{"formula": "Cd2 Zn3", "sg": "P-3m1", "xc": "PET-MAD-S 1.6 (machine-learned potential)", "cell volume per atom [Å^3/atom]": 19.1}
{"formula": "AsCl2Br", "sg": "P1", "case": "at 8 GPa", "xc": "HSE06+D3", "theoretical band-gap energy [eV]": 2.11}
{"formula": "Ca6 Se8 Zr1", "sg": "Fm-3m", "case": "under biaxial strain of +2.4% in the (111) plane", "xc": "DFT-LDA", "theoretical direct gap Eg,dir [eV]": 1.441}
{"formula": "Fe6 Ge2 Si1 Sn3", "sg": "Immm", "xc": "DFT-LDA", "E_f [eV per atom]": 0.21}
{"formula": "Ge1 In1 Te2", "sg": "R-3m", "case": "uniaxial strain ε = -1% along [1-100]", "xc": "r2SCAN meta-GGA", "strain averaged over the two transverse directions [%]": 0.330}
{"formula": "Ba1 Cu1 Ga1 Pd1", "sg": "R3m", "case": "under biaxial strain of +1.5% in the (0001) plane", "xc": "r2SCAN meta-GGA", "average DOS within approximately ±0.2 eV of the Fermi level [states/eV per atom]": 0.570, "mean Fermi velocity ⟨vF⟩ [10⁵ m/s]": 5.306, "ΔE vs. the undeformed cell [meV/atom]": 5.008, "average in-plane stress (tensile positive) [GPa]": 2.336}
{"formula": "TaVAu6", "sg": "Cmmm", "xc": "BEEF-vdW", "cell volume per atom [Å^3/atom]": 18.0}
{"formula": "Br1 Cl1 Cu1", "sg": "P21/m", "xc": "r²SCAN+D3(BJ)", "remark": "doubtful", "lowest Γ-point phonon frequency excluding acoustic modes (imaginary reported as negative) [cm⁻¹]": 47.31}